DFT (r2SCAN) run on GaRh2Li7 [Imma, no. 74] finished: total magnetic moment per atom = 0.0 μB/atom